Compound	Symmetry	Case	Method	Remark	Result	experiment
AgNa3O	Pm-3m, No. 221	-	LDA	-	lowest optical phonon at the zone centre (negative if imaginary) 89.69 cm⁻¹	-
zinc-blende CdTe	F-43m	+2.4% uniaxial strain along [001]	PBE+D3(BJ)	-	lowest optical phonon at the zone centre (negative if imaginary) 138.7 cm⁻¹	-
Al4Te2SeS	Pm, No. 6	-	PBE+D3(BJ)	-	lowest optical phonon at the zone centre (negative if imaginary) 52.07 cm⁻¹	-
HfSi2GeO8	P-1, No. 2	-	MACE-MPA-0 (machine-learned potential)	-	lowest optical phonon at the zone centre (negative if imaginary) 100.4 cm⁻¹	-
Zn2HgSeTe2	P3m1, No. 156	(10-10)-plane biaxial strain: +4.5%, cell clamped out of plane	r2SCAN	-	lowest optical phonon at the zone centre (negative if imaginary) 27.40 cm⁻¹	-
MgCdTe2	R3m	on the lattice of MgZnTe2	BLYP	-	lowest optical phonon at the zone centre (negative if imaginary) 33.00 cm⁻¹	-
zirconium disulphide (ZrS2)	P42/nmc, No. 137	-	PBEsol	-	lowest optical phonon at the zone centre (negative if imaginary) -47.76 cm⁻¹	-
CaK2H2Br2	P4/mmm, No. 123	-	MACE-MPA-0+D3(BJ) (machine-learned potential)	-	lowest optical phonon at the zone centre (negative if imaginary) 41.60 cm⁻¹	-
Al2Hf5C3	R-3m, No. 166	-	PET-OMAD-S (machine-learned potential)	-	lowest optical phonon at the zone centre (negative if imaginary) 45.02 cm⁻¹	-
hafnium tritelluride (HfTe3)	-	sheet	PBEsol	doubtful: the k-mesh, or the interpolation on it, may be too coarse	lowest optical phonon at the zone centre (negative if imaginary) -100.5 cm⁻¹	-
tin difluoride (SnF2)	P42/mnm, No. 136	-	PBEsol	-	lowest optical phonon at the zone centre (negative if imaginary) -140.2 cm⁻¹; mean electronic relative permittivity 3.746; long-wavelength refractive index (mean over directions) 1.935	-
scheelite-type yttrium vanadate	-	-	PBEsol	-	lowest optical phonon at the zone centre (negative if imaginary) 149.3 cm⁻¹; mean electronic relative permittivity 5.101; long-wavelength refractive index (mean over directions) 2.259; birefringence (extraordinary less ordinary index) -0.101	YVO4 (I41/amd): refractive index 1.97 (at 800 nm), size of the birefringence 0.2225 (single crystal, at 633 nm, 298 K)
ScInO3	R-3c, No. 167	-	SevenNet-0 (machine-learned potential)	-	lowest optical phonon at the zone centre (negative if imaginary) -138.7 cm⁻¹	-
copper aluminium ditelluride (CuAlTe2)	P3m1, No. 156	-	MACE-MPA-0 (machine-learned potential)	-	lowest optical phonon at the zone centre (negative if imaginary) 39.99 cm⁻¹	-
ordered Ga0.75Al0.25N	P3m1, No. 156	-	PBE	-	lowest optical phonon at the zone centre (negative if imaginary) 108.5 cm⁻¹; mean electronic relative permittivity 5.546; long-wavelength refractive index (mean over directions) 2.355; birefringence (extraordinary less ordinary index) 0.036	-
LaPtBi	F-43m	on the lattice of LuPtBi	PBE	-	lowest optical phonon at the zone centre (negative if imaginary) 115.0 cm⁻¹	-
ZrSiC2	P63mc, No. 186	-	r2SCAN	-	lowest optical phonon at the zone centre (negative if imaginary) 49.56 cm⁻¹	-
1T-platinum disulphide	-	-3.6% biaxial strain parallel to (0001)	LDA	doubtful: it relaxed to a cell whose proportions differ from the given one's by over 8%	lowest optical phonon at the zone centre (negative if imaginary) 309.7 cm⁻¹	-
CdCl2	R-3m	-1.5% uniaxial strain along [1-100]	PBE+D3(BJ)	-	lowest optical phonon at the zone centre (negative if imaginary) 125.8 cm⁻¹	-
Ge6S3SeTe2	C2/m, No. 12	-	PET-MAD-S 1.6 (machine-learned potential)	-	lowest optical phonon at the zone centre (negative if imaginary) -143.6 cm⁻¹	-
PbHgNa2Li4	P4/mmm, No. 123	-	PET-OMAD-S (machine-learned potential)	-	lowest optical phonon at the zone centre (negative if imaginary) 40.29 cm⁻¹	-
Ga2Ni2LuC	I4/mmm, No. 139	-	SevenNet-0 (machine-learned potential)	-	lowest optical phonon at the zone centre (negative if imaginary) 67.79 cm⁻¹	-
ZrSSe	P3m1, No. 156	-	GFN1-xTB (tight binding)	doubtful: it relaxed to a cell whose proportions differ from the given one's by over 8%	lowest optical phonon at the zone centre (negative if imaginary) 124.4 cm⁻¹	-
D022 TiAl3	I4/mmm	-2.4% uniaxial strain along [110]	PET-OMat-S (machine-learned potential)	-	lowest optical phonon at the zone centre (negative if imaginary) 202.4 cm⁻¹	-